First-principles data

Crystal & Space group & Functional & Formation energy from the elements [eV/atom] \\
\hline
MgHfIrPt & F-43m & r2SCAN & -0.9 \\